DFT results

compound & symmetry & functional & magnetization M [μ_B/atom] \\
\hline
YCo2B2 & I4/mmm & PBE & 0.00 \\
beryllium chromate (BeCrO4) & I-4 & r2SCAN+rVV10 & 0.00 \\